Calculated properties

gas-phase reaction Al(N(CH3)2)(CH3)2 → Al(N(CH3)2)(CH3) + CH3 by a collision-limit estimate on PBE0-D3(BJ) with Lindemann falloff (remark: not checked against measurements) => log10 of the upper limit to the rate constant in s⁻¹ at 300 °C in 100 Pa of N₂ -12.3
gaseous LuOF⁺, doublet, cation of: fluorooxolutetium by ωB97X-D3(BJ) => mode 1 harmonic frequency (3 modes sorted low to high) 140 cm⁻¹, mode 2 harmonic frequency (3 modes sorted low to high) 634 cm⁻¹, mode 3 harmonic frequency (3 modes sorted low to high) 681 cm⁻¹
ferroelectric orthorhombic hafnium(IV) oxide, Mg at the Hf position, ground-state structure at each charge state q by DD-r2SCAN (remark: not checked against measurements) => ΔV_rel (q = -2, E_F = E_V) 2.5 Å³, trace of the relaxation volume tensor for q = -2, E_F at the CBM -1.1 Å³, dΔE_f/dε for (001) in-plane biaxial strain (positive in tension), q = -2, ε_F = 0 at the VBM -25 meV/%, strain derivative of the defect formation energy under uniaxial tension along [100], charge state -2, Fermi level at the VBM 28 meV/%
one Mg atom replacing one Si atom 2.7 Å under the Si-terminated (011) face of IrSi, axis convention b < a < c by BEEF-vdW on rescaled rev-vdW-DF2 geometries (remark: the same calculation in rev-vdW-DF2 missed its lab check on pure metals) => E_f(Mg_Si) with respect to solid Mg and Si 1.17 eV
MoS₂ monolayer covered by a parallel-oriented WS₂ monolayer in AbA CaC registry, notation starts at the bottom, capitals mark anions, common in-plane lattice imposed, charge added by symmetric dual gating, carriers thermalized at 300 K, structure kept fixed by r2SCAN+rVV10 (remark: not checked against measurements) => electronic free energy relative to AbA BcB stacking at an electron density of 3×10¹³ cm⁻² 0.22 meV per unit cell
GaAs in F-43m, under a constant hydrostatic tension of 2 GPa, in shear on (111) along [11-2], other stresses relaxed, stress and strain counted from the hydrostatic state by DFT (r2SCAN) => separation of the gallium–arsenic neighbours most extended by the load when sheared to 38.5% strain 2.585 Å, separation of the gallium–arsenic neighbours most extended by the load when sheared to 42% strain 2.597 Å, separation of the gallium–arsenic neighbours most extended by the load when sheared to 45.5% strain 2.612 Å, separation of the gallium–arsenic neighbours most extended by the load when sheared to 49% strain 2.625 Å, separation of the gallium–arsenic neighbours most extended by the load when sheared to 52.5% strain 2.636 Å
reaction Si2H6* → SiH3SiH2* + H* on Ni/Si-terminated NiSi(111) precovered with 1.9 acac per nm², 1.54 nm² cell, acac: acetylacetonate by rev-vdW-DF2 (remark: this method missed its lab check on clean surfaces' barriers; getting through the layer probably has a higher barrier; no saddle, as the path falls straight to the products) => barrier along the proposed path, relative to the adsorbed reactant 0.09 eV, energy of the highest point on the proposed reaction path with respect to the isolated adsorbed products 1.09 eV, apparent activation energy along the proposed path, relative to the reactant in the gas phase -0.37 eV
gaseous RuClBr2⁻, quintet, anion of: dibromochlororuthenium by ωB97X-D3(BJ) => Ru Hirshfeld charge 0.26 e, Cl Hirshfeld charge -0.42 e, Hirshfeld charge q(Br) per atom -0.42 e, net Hirshfeld spin population at the Ru site 3.27, net Hirshfeld spin population at the Cl site 0.24, Hirshfeld spin population ρ_spin of each Br 0.24
bare molybdenum(110), reaction [C4H7O]* + Mo(cht)(CO)3 → [C4H7O]Mo(cht)(CO)2* + CO (Mo(cht)(CO)3 = tricarbonyl(cycloheptatriene)molybdenum) at a full inhibitor layer of butanal (bound by butanal → C4H7O* + ½ H2; 5.9 per nm²), supercell area 1.54 nm², p_gas = 10 Pa by transition-state theory on optB88-vdW//r2SCAN+rVV10 (remark: not checked against measurements; from a constrained structure, not a true saddle; the final products' energy is unknown; with estimated vibrations) => log10 of net reaction events per site per second at 150 °C, disregarding competing reactions -41.6, log10 of net reaction events per site per second at 250 °C, disregarding competing reactions -34.5, log10 of net reaction events per site per second at 350 °C, disregarding competing reactions -29.6
beta-trisilicon tetranitride, Au at the Si position, charge 0, spin 1/2, about C1 symmetry, nucleus: Au with 4 N at 1.95 to 2.14 Å, part of the defect, 2.14 Å from the atom with the most spin by hybrid DFT (HSE06) (remark: transition-metal guests' couplings missed their lab check; the ground state is unsure; the orbital term is left out, and may be large) => ¹⁹⁷Au Fermi contact term a_iso -124 MHz, ¹⁹⁷Au hyperfine anisotropy parameter (A_∥ − a_iso)/2 17.9 MHz
gaseous SiCl3(OPh), name: trichloro(phenoxy)silane by binary-encounter-Bethe (BEB) theory on Hartree-Fock orbitals with an ωB97M-V threshold (remark: not checked against measurements) => electron collisional ionisation rate coefficient in a Maxwellian plasma with kT_e = 2 eV 5.1e-16 m³/s, electron collisional ionisation rate coefficient in a Maxwellian plasma with kT_e = 3 eV 4.2e-15 m³/s, electron collisional ionisation rate coefficient in a Maxwellian plasma with kT_e = 5 eV 2.8e-14 m³/s, electron collisional ionisation rate coefficient in a Maxwellian plasma with kT_e = 10 eV 1.5e-13 m³/s
wet-etch step in which aqueous F⁻ breaks the Si-O bond of SiF₃-OGe(OH)₃ (cluster model for SiGe oxide), associative attack at 1 molar etchant, with 3 more water molecules included explicitly by ωB97M-V/SMD//B3LYP-D4 (remark: this method missed its lab check) => E_elec(RC) rel. to isolated reactants -64.3 kJ mol⁻¹, electronic energy of adduct IM1 with respect to the separated reactants -124.8 kJ mol⁻¹, TS2 electronic energy referenced to the free reactants (Si-O bond-forming step) -104.8 kJ mol⁻¹, ΔE_el(separated reactants → adduct IM2) -122.9 kJ mol⁻¹, electronic energy of TS3 (3 H transfers) relative to the separated reactants -86.9 kJ mol⁻¹, ΔE(IM3, adduct) relative to separated reactants -105.8 kJ mol⁻¹
alpha-quartz silicon(IV) oxide, Si vacancy, overall spin moment 0 μB when the defect charge is 0, 1 μB when it is -1, metastable arrangement when it is -1 by DFT (r2SCAN) (remark: a lower electronic state was found; one charge is never the lowest (negative U); one vibration describes it poorly; from an extrapolated curve; such values missed their lab check) => S (q = -1, from the q = 0 geometry) 200
nitrogen substituting for oxygen in amorphous InGaZnO₄ with a low density of 5.53 g/cm³, Fermi level at the conduction band edge, reference states ½N₂ and ½O₂, oxygen site with original nearest neighbors Ga (1.85 Å) and Zn (1.87, 1.97 Å) by HSE06 (relaxed in HSE06) (remark: a learned potential made the glass; not checked against measurements, and a related check on crystals missed; one site in one model; the glass itself moved as HSE06 relaxed it) => formation energy in charge state +1 5.35 eV
cobalt disilicide, loosely packed step along the [112̄] direction on the (111) facet, fluorite structure, unreconstructed, terrace ending in a whole Si-Co-Si layer, one layer high, from the vicinal (153) surface with terraces 5.6 Å wide, second lowest-energy edge termination in PBEsol at midway chemical potentials, whose least coordinated atom is Si with 5 neighbours, stoichiometric, for the Si atom with 8 neighbours within 2.76 Å by DFT-PBEsol => atomic shift from the bulk-truncated position perpendicular to the vicinal plane (positive toward the vacuum) 0.08 Å, mean bond strain with respect to the bulk crystal 0.9 %
gas-phase dissociative ionization e⁻ + Fe(C4H6)(CO)3 → Fe(CO)3⁺ + 1,3-C4H6 + 2 e⁻, ligand: butadiene by ωB97M-V//ωB97X-D3(BJ) (remark: not checked against measurements; far from the other functionals) => thermodynamic threshold (T = 0 K) 8.95 eV
trinickel silicide in Pm3̄m, No. 221, one O atom captured by the Ni monovacancy by RPBE on rescaled r2SCAN geometries (remark: not checked against measurements) => common logarithm of the vacancy content per matrix atom that puts half of the O in O–vacancy complexes at 100 °C -20.0, common logarithm of the vacancy content per matrix atom that puts half of the O in O–vacancy complexes at 400 °C -11.6, common logarithm of the vacancy content per matrix atom that puts half of the O in O–vacancy complexes at 800 °C -7.7
gas-phase dissociative electron attachment e⁻ + Si(SiMe3)Cl3 → SiCl3 + SiMe3⁻ by PBE0-D3(BJ)//ωB97X-D3(BJ) (remark: not checked against measurements) => thermodynamic threshold (T = 0 K) 2.76 eV
two-atom system of uncharged V and Pd in free space, lowest state found, referenced to the free atoms by scalar-relativistic LDA (remark: not checked against measurements) => V(r = 1.2 Å) 38.84 eV, V(r = 1.3 Å) 21.84 eV, V(r = 1.4 Å) 11.44 eV, V(r = 1.5 Å) 5.169 eV, V(r = 1.6 Å) 1.426 eV, V(r = 1.8 Å) -2.129 eV
elementary step CH₃* → CH₂* + H* on the Si-terminated (011) surface of PtSi (axes b < a < c) by rev-vdW-DF2 (remark: not checked against measurements) => energy of reaction with all species adsorbed separately 0.87 eV
regular Si-O bond near the interface of HfO2/SiO2 on Si0.75Ge0.25(001) strained to Si, 0.5 Å into the amorphous SiO2 from interface 1, the upper (001) face of Si0.75Ge0.25 against SiO2, total charge 0, reaction: Si-O + H2 → Si-H + H-O by r2SCAN+rVV10 (remark: one path at one site in one model; may include a change elsewhere in the stack; the reactants have a lower arrangement; not checked against measurements) => E_TS − E_IS 1.94 eV, energy of reaction (final minus initial state) 1.09 eV
amorphous In-Ga-Zn oxide (In:Ga:Zn = 1:3:6), Zn atom (bonded to 4 O; to 5 O without the defect; 2.47 Å from the defect) at an O vacancy holding one H (charge +1; as H on metal; the missing O was bonded to 2 Ga and 2 Zn; nearest metals Ga at 1.9 Å, Zn at 2.1 Å, Zn at 2.5 Å, Ga at 3.0 Å and Zn at 3.1 Å) by HSE06 on r2SCAN geometries (remark: such values missed their lab check; a learned potential made the glass) => electric quadrupole interaction constant C_Q(⁶⁷Zn) 41.9 MHz
one ruthenium atom on an unsupported hexagonal BN monolayer with a 21.8° tilt boundary of five- and seven-membered rings, with B-B bonds, adsorbed state for incidence from below by r2SCAN+rVV10 => q_Bader(Ru) 0.36 e, Hirshfeld-partitioned spin magnetization on Ru 1.91 μ_B, net spin magnetization 2 μ_B, shortest Ru-B distance 2.33 Å, shortest Ru-N distance 2.38 Å
zinc-blende boron monoarsenide, interstitial H atom, charge-neutral, 1 unpaired spin by DFT-PBEsol (remark: from a small supercell, whose images affect the defect strongly) => shortest H–B interatomic distance 1.22 Å, shortest H–As interatomic distance 1.73 Å, interatomic distance r between H and its 2nd–4th closest As atoms 2.56 Å